{"compound": "HfNiGe", "space_group": "Pnma", "system": "(010)-oriented surface, film thickness 5.7 Å", "method": "r2SCAN+rVV10", "surface energy σ [J/m^2]": 2.57}
{"compound": "CoCu2", "space_group": "I4/mmm", "system": "(001) surface, 5.5 Å film", "method": "PBEsol", "surface energy σ [J/m^2]": 1.84}
{"compound": "MgHf2S4", "space_group": "C2/m", "system": "(001)-oriented surface, film thickness 11.0 Å", "method": "PBEsol", "surface energy σ [J/m^2]": 1.72}
{"compound": "WCr", "space_group": "P4/nmm", "system": "(001)-oriented surface, film thickness 18.0 Å", "method": "r2SCAN+rVV10", "remark": "doubtful: it includes the strain energy of another functional's geometry", "surface energy σ [J/m^2]": 4.49}
{"compound": "UBi2O6", "space_group": "P-3m1", "system": "(11-20)-oriented surface, film thickness 3.9 Å", "method": "r2SCAN+D4", "remark": "doubtful: it includes the strain energy of another functional's geometry", "surface energy σ [J/m^2]": 0.41}
{"compound": "Pd3In", "space_group": "P6_3/mmc", "system": "(10-10)-oriented surface, film thickness 9.8 Å", "method": "HSE12", "remark": "doubtful: it includes the strain energy of another functional's geometry", "surface energy σ [J/m^2]": 1.20}
{"compound": "Mg2IrSi2", "space_group": "P4/mbm", "system": "(100)-oriented surface, film thickness 6.2 Å", "method": "HSE06", "remark": "doubtful: it includes the strain energy of another functional's geometry", "surface energy σ [J/m^2]": 1.61}
{"compound": "Ga2AlNP2", "space_group": "I-4m2", "system": "(100)-oriented surface, film thickness 3.6 Å", "method": "HSE06", "surface energy σ [J/m^2]": 0.61}